Task: estimate the r²SCAN result for K2Ca2NpO6 (C2/m).
Answer: E(VB) − E(VB−1) in the spin channel of the valence-band maximum 0.97 eV and energy separation between the spin-up and spin-down valence-band maxima 0.84 eV

Task: estimate the r²SCAN result for Ag1 F4 Sr1 (I4₁/a).
Answer: E(VB) − E(VB−1) in the spin channel of the valence-band maximum 0.72 eV

Q: What does r²SCAN+U give for Tl2CuUBr8 (P2/m)?
A: The E(VB) − E(VB−1) in the spin channel of the valence-band maximum is 0.00 eV.

Q: What does r²SCAN give for AgPdRhF6 (P42nm)?
A: The E(VB) − E(VB−1) in the spin channel of the valence-band maximum is 0.00 eV.

Task: estimate the r²SCAN result for Ag1 Nb2 O6 (P2₁/c).
Answer: E(VB) − E(VB−1) in the spin channel of the valence-band maximum 0.00 eV

Task: estimate the r²SCAN+rVV10 result for Cl10 K4 O1 Re2 (I4/mmm).
Answer: E(VB) − E(VB−1) in the spin channel of the valence-band maximum 0.00 eV

Task: estimate the r²SCAN+U result for Co1 Li4 O6 Ti1 (C2).
Answer: E(VB) − E(VB−1) in the spin channel of the valence-band maximum 0.14 eV

Q: What does r²SCAN give for potassium hexafluororhenate(IV) (K₂ReF₆) (P-3m1)?
A: The E(VB) − E(VB−1) in the spin channel of the valence-band maximum is 0.00 eV.